Calculated properties

| formula | symmetry | system | functional | result |
|---|---|---|---|---|
| SiPF7 | R3m | - | r²SCAN+rVV10 | atomic volume 16 Å^3/atom |
| KPb2Mg2V3O12 | I41/acd | temperature: 300 | r²SCAN+U | phonon thermal conductivity κph in the direction where it is highest, from the Boltzmann equation with r2SCAN+U at 300 K 1.07 W/mK; r2SCAN+U BTE mean phonon thermal conductivity at 300 K neglecting phonon-isotope scattering 1.05 W/mK; four-phonon contribution to the total scattering rate of heat-carrying phonons at 300 K (BTE, r2SCAN+U) 19.8 %; phonon mean free path at 50% cumulative lattice thermal conductivity at 300 K (BTE, r2SCAN+U) 1.8 nm; κph,a (300 K, r2SCAN+U BTE) 1.07 W/mK; κ_lat,b (300 K, BTE, r²SCAN+U) 1.07 W/mK |
| ScAsS3 | Cmc21 | - | rev-vdW-DF2 | theoretical density 3.35 g cm⁻³; E_compound − E_competing phases 46 meV per atom |
| ordered Cd0.25Zn0.75Te | I-42m | - | r²SCAN | formation energy per atom -0.6 eV/atom |